With r2SCAN+rVV10, we obtain for the Ruddlesden-Popper phase Sr3Zr2O7 (stress-free) (remark: not checked against measurements) an energy relative to 2 perovskite SrZrO3 + 1 rock-salt SrO of 129.3 meV per formula unit.
With r2SCAN, we obtain for Si-doped zinc-blende AlN (12.5% of cation sites) with 4.17% compensating cation vacancies (stress-free, one quasi-random Al40Si6N48 cell) (remark: not checked against measurements) an energy difference from the wurtzite phase, E − E_wurtzite of 50.7 meV per formula unit.
With r2SCAN+rVV10, we obtain for the band of the antisymmetric deformation of CH3 bonded to C (4 modes per cell) at the reacting site after the step O-H* + Hf(MeCp)2Me(OMe) → O-Hf(MeCp)2(OMe)* + CH4 on (101) surface of α-cristobalite SiO2 with 4.9 Q³ silanols/nm² (1.6 nm² cell) (remark: not checked against measurements; the product may have lower forms) an IR intensity per cell from the dynamic dipole normal to the surface of 3.5 km/mol.
With HSE06 + one-dimensional multiphonon theory, we obtain for the Hf interstitial (Hf(i)) in diamond cubic silicon [Fd-3m] (net spin 2 μB at charge +2 and 3 μB at charge +1) (remark: the spin is unsure; from an extrapolated curve; other routes probably dominate; such values missed their lab check badly, and real capture can be far faster) a hole capture cross section by direct multiphonon emission at room temperature for the defect in charge state +1 of 9.2e-20 cm², a hole capture cross section by direct multiphonon emission at 150 K for the defect in charge state +1 of 7.2e-21 cm², a hole capture cross section by direct multiphonon emission at 450 K for the defect in charge state +1 of 4.3e-19 cm², a direct multiphonon rate coefficient for hole capture at room temperature into the defect with initial charge q = +1 of 1.4e-12 cm³/s and an Ea(σp) near 300 K, q = +1 before capture of 0.10 eV.
With r2SCAN-D4//ωB97X-D3(BJ), we obtain for the gas-phase dissociation GeH3(NEt2) → GeH3 + NEt2 (remark: not checked against measurements) a BDE at 0 K of 2.65 eV.
Calculations on RuO4 adsorbed on TiN(111), with a full layer of O in the places of the next N, and H on one O in three (0.93 nm² cell) with RPBE//r2SCAN+rVV10 (remark: not checked against measurements; includes a rearrangement of the surface) yield an energy change on adsorption of the intact molecule (negative if bound) of -2.31 eV.
Calculations on the gas-phase reaction NbBr5 → NbBr4 + Br with a collision-limit estimate on ωB97M-V//PBE0-D3(BJ) with Lindemann falloff (remark: not checked against measurements; unsure, as CCSD(T) disagrees) yield a log10(k_max / s⁻¹) at 300 °C in 100 Pa N2, with k_max an upper bound on the rate constant of -0.4.
Calculations on the gas-phase reaction SiMe(OMe)3 + H2O → Si(OH)(OMe)3 + CH4 with CCSD(T)//PBE0-D3(BJ) yield an enthalpy change of the reaction at 298 K of -113.5 kJ mol⁻¹.
With LAK on r2SCAN geometries, we obtain for an O atom (bonded to 2 In, 1 Ga and 1 Zn; 3.79 Å from the defect) at an O vacancy (charge +2; the missing O was bonded to 1 In, 1 Ga and 2 Zn; nearest metals Ga at 2.0 Å, Zn at 2.1 Å, Zn at 2.2 Å, In at 2.4 Å and Ga at 3.5 Å) in amorphous InGaZnO4 (remark: such values missed their lab check; a learned potential made the glass) a nuclear quadrupole coupling constant C_Q of ¹⁷O of -2.68 MHz.
With r2SCAN-D4//ωB97X-D3(BJ), we obtain for the gas-phase ligand exchange NbF5 + SiH2Cl2 → NbClF4 + SiH2ClF (remark: not checked against measurements) a ΔH of reaction at 298 K of -16.3 kJ mol⁻¹.
With HSE06 on r2SCAN+rVV10 geometries, we obtain for an unsupported (100) nanosheet comprising 6 cationic layers of orthorhombic Pca21-HfO2 (polar axis c, with 1 HF taken up on each face per 25 Å² cell) (remark: not checked against measurements; sensitive to the arrangement of H; the k-mesh can miss a band edge) an ionisation energy (mean of both faces) of 8.79 eV, an E_vac − E_CBM averaged over both faces of 2.67 eV and a calculated band gap (counting any surface states) of 6.12 eV.
With rev-vdW-DF2//r2SCAN+rVV10, we obtain for HNMe2 adsorbed on GaN(0001), with OH on three in four of the top Ga atoms and H2O on the rest (coverage 0.95 per nm², reacted: C2H8N (with H from the surface, unbound)) (remark: not checked against measurements; the slab has an unscreened polarization field; the surface is metastable, as it has a lower form; other products may be lower) an energy change on reactive adsorption of the gas-phase molecule (negative if exothermic) of -1.14 eV.
Calculations on the reaction NH2* + aniline → NHPh* + NH3 on AlN(0001), with NH2 on three in four of the top Al atoms and NH3 on the rest (1.00 nm² cell) with optB88-vdW//r2SCAN+rVV10 (remark: not checked against measurements; the polar slab has an unscreened field) yield an energy change of reaction from isolated reactants to adsorbed products of -0.05 eV.
With PBE0-D3(BJ)/SMD//B3LYP-D4, we obtain for the attack of HF(aq) that breaks the Si–N bond of Si(NHSiH3)F2-NHSiH3 (a cluster representing silicon nitride) (3 further explicit waters, etchant at 1 mol/L, associative path) (remark: this method missed its lab check; in ωB97M-V/SMD it lies below a neighboring minimum, so is no barrier from that side) a relative Gibbs energy of TS2 (hydrogen transfer, 25 °C, separated reactants as zero) of 10.7 kJ mol⁻¹.
Calculations on the Al vacancy on Al/Y-terminated D019 Al3Y(10-10) (ideal cut, lowest-energy termination) with RPBE + transition-state theory with r2SCAN vibrations (remark: the same calculation in r2SCAN missed its lab check on pure metals' adatoms) yield a log10 of the defect diffusion coefficient along [001] in cm²/s at 300 °C of -8.3, a base-10 logarithm of the surface mass-transport coefficient δD in cm³ s⁻¹ in the [001] direction at 100 °C, stoichiometric material of -33.9, a base-10 logarithm of the surface mass-transport coefficient δD in cm³ s⁻¹ in the [001] direction at 300 °C, stoichiometric material of -25.0 and a base-10 logarithm of the surface mass-transport coefficient δD in cm³ s⁻¹ in the [001] direction at 400 °C, stoichiometric material of -22.5.
Calculations on dissociative electron attachment to gas-phase RhH(CO)3 yielding Rh(CO)3⁻ + H with ωB97M-V//ωB97X-D3(BJ) (remark: not checked against measurements) yield a thermochemical threshold at 0 K of 0.91 eV.
With ωB97M-V without VV10//ωB97X-D3(BJ), we obtain for gaseous NbBr5 (name: niobium pentabromide) (remark: not checked against measurements) a mean static electronic polarisability of 24.0 Å^3.
With harmonic transition-state theory on optB88-vdW//rev-vdW-DF2, we obtain for SiH2OH* dissociation into SiH2* and OH* on Ru(0001) (remark: the same calculation in rev-vdW-DF2 missed its lab check on barriers; a bond is so stretched that an adsorbate may be little more than its pieces; the barrier may be far too high, as the path may not begin at the reactant's lowest pose) a log₁₀ of the forward rate constant kf (s⁻¹) at 200 °C of 0.5, a log₁₀ of the forward rate constant kf (s⁻¹) at 300 °C of 2.5 and a log₁₀ of the forward rate constant kf (s⁻¹) at 400 °C of 3.9.
Calculations on the fcc Au Σ83(735)[11-2] STGB with RPBE (remark: not checked against measurements) yield a separation work of 0.93 J/m2.
With r2SCAN+rVV10//rev-vdW-DF2, we obtain for an adlayer of tmeda on Al/Co-terminated CoAl(110) (1.6 nm² cell, tmeda: tetramethylethylenediamine) (remark: not checked against measurements; the slab's lower magnetic state isn't used) a mean adsorption energy per adsorbate at 0.6 per nm² (negative values mean binding) of -1.51 eV, a mean adsorption energy per adsorbate at 1.3 per nm² (negative values mean binding) of -1.36 eV and a mean adsorption energy per adsorbate at 1.9 per nm² (negative values mean binding) of -1.15 eV.
Calculations on an isolated pair of neutral Os and Pb atoms (lowest electronic state found, relative to the separate atoms) with scalar-relativistic Hartree-Fock (remark: not checked against measurements; lacks spin-orbit coupling, which matters here) yield a pair interaction energy at an interatomic distance of 1.2 Å of 157.0 eV, a pair interaction energy at an interatomic distance of 1.3 Å of 104.6 eV, a pair interaction energy at an interatomic distance of 1.4 Å of 70.28 eV, a pair interaction energy at an interatomic distance of 1.5 Å of 47.68 eV, a pair interaction energy at an interatomic distance of 1.6 Å of 31.90 eV and a pair interaction energy at an interatomic distance of 1.8 Å of 14.08 eV.
Calculations on the aqueous cleavage of the Si-O bond of Si(OH)2F-OSi(OH)3 (a cluster model of SiO2) by water (helped by NH4⁺) (3 further explicit waters, etchant at 1 mol/L, associative path) with ωB97M-V/C-PCM//B3LYP-D4 (remark: this method missed its lab check) yield a relative Gibbs energy of intermediate 3 (adduct, 25 °C, separated reactants = 0) of 57.4 kJ mol⁻¹ and a product-complex free energy at 25 °C, referenced to the free reactants of 31.4 kJ mol⁻¹.
With PBEsol, we obtain for the GaAs(110)-supported Au_5 cluster (bare support) (lowest form found, unreacted with the surface) (remark: the same calculation in r2SCAN+rVV10 missed its lab check; may include a change of the surface itself; a larger cell may hold a lower, longer shape; the flat form isn't level) an Eb = [n E_adatom/slab − E_cluster/slab − (n − 1) E_slab]/n of 0.54 eV, an energy required to detach a single atom from the cluster onto the bare surface as an isolated adatom of 0.45 eV, a formation energy per atom relative to the bulk metal of 0.69 eV, a per-atom atomisation energy of the adsorbed cluster into gas-phase atoms, leaving the clean slab of 3.04 eV and a dissociation energy into adsorbed 3-atom and 2-atom clusters of -0.25 eV.
With ωB97M-V//ωB97X-D3(BJ), we obtain for the gas-phase abstraction Rh(acac)(cod) + H → Rh(cyclo[CH2CH2CHCHCH2CHCHCH])(acac) + H2 (acac: acetylacetonate, cod: 1,5-cyclooctadiene) (remark: this method missed its lab check on transition metals' reaction enthalpies) a ΔH of reaction at 298 K of -61.9 kJ mol⁻¹, a reaction Gibbs energy ΔrG at 100 °C and 1 bar of -74.6 kJ mol⁻¹, a reaction Gibbs energy ΔrG at 200 °C and 1 bar of -78.2 kJ mol⁻¹, a reaction Gibbs energy ΔrG at 300 °C and 1 bar of -81.9 kJ mol⁻¹ and a reaction Gibbs energy ΔrG at 400 °C and 1 bar of -85.6 kJ mol⁻¹.